## tetragonal SnGe25Si14 in No. 81
DFT-r2SCAN results
volume: 22 Å3/atom

## rhombohedral LiAsTeO6 in No. 146
r2SCAN+rVV10 results
bulk modulus K: 155 GPa

## Hf3Hg2N2 in R-3m
DFT-r2SCAN results
mass per unit volume: 14.50 g cm⁻³
energy above the convex hull of competing phases: 57 meV/atom
energy of cohesion: 5.33 eV/atom
total density of states (TDOS) at EF: 0.43 per eV per atom

## cubic Ac3GeN in No. 221
DFT-r2SCAN results
formation enthalpy: -0.8 eV/atom

## CdSiSb2 in I-42d
DFT-HSE06 results
formation enthalpy: 0.0 eV/atom

## orthorhombic barium silver tin sulfide (BaAg2SnS4) in No. 23, (101) slab
r2SCAN+rVV10 results
surface energy per unit area: 0.6 J/m2

## La3Ga5SiO14 in P3
DFT-r2SCAN results
formation enthalpy: -2.8 eV/atom

## triclinic Li18As6O25 in No. 1
r2SCAN+rVV10 results
modulus of elasticity in shear: 37 GPa
Young's modulus E: 95 GPa

## tetragonal La29As24Te4Se3 in No. 139
r2SCAN+rVV10 results
net magnetic moment μ: 0.0 μB per atom

## hexagonal intermetallic La7Pd3 in No. 186
DFT-r2SCAN results
modulus of elasticity in shear: 11 GPa
Young's modulus E: 31 GPa

## cubic intermetallic Hf3Pt (100) in No. 223
DFT-r2SCAN results
vacuum work function: 3.7 eV

## monoclinic IrP2O6 in No. 15
r2SCAN+rVV10 results
bulk modulus K: 49 GPa